Calculated properties

Y2Cu2Te (space group P-6m2) by r²SCAN+rVV10 => cell volume per atom 22.9 Å³/atom